Simulation summary

- CsBr3 in Pnma: r²SCAN+rVV10 calculated smallest direct band-gap energy Eg,dir 2.51 eV
- PCl5 in P-43m: r²SCAN+D4 calculated smallest direct band-gap energy Eg,dir 3.24 eV
- tolbachite (CuCl2): r²SCAN+D4 calculated smallest direct band-gap energy Eg,dir 1.22 eV
- LiBePO4 in R3: r²SCAN0 calculated smallest direct band-gap energy Eg,dir 9.63 eV, crystallographic density Dx 2.76 g/cm³, energy relative to the most stable decomposition products -34 meV atom⁻¹
- NaCrH4 in P21: HSE06 calculated smallest direct band-gap energy Eg,dir 1.99 eV
- PaUO5 (protactinium uranium oxide) in Pmma: r²SCAN+rVV10 calculated smallest direct band-gap energy Eg,dir 1.16 eV
- TlAuCl2 in Pnma: HSE06 calculated smallest direct band-gap energy Eg,dir 3.63 eV
- FeF3 (iron fluoride) in Immm: r²SCAN+U calculated smallest direct band-gap energy Eg,dir 3.66 eV
- LaCuZnAs2 (lanthanum copper zinc arsenide) in P3m1: HSE06 calculated smallest direct band-gap energy Eg,dir 1.11 eV
- intermetallic CsHgBi in I-4m2, spin-restricted: GGA-PBE calculated smallest direct band-gap energy Eg,dir 0.68 eV
- CaIn2SnSb4 in I-4: r²SCAN calculated smallest direct band-gap energy Eg,dir 0.18 eV
- elpasolite Cs2NaScF6 in Fm-3m: HSE06 calculated smallest direct band-gap energy Eg,dir 9.46 eV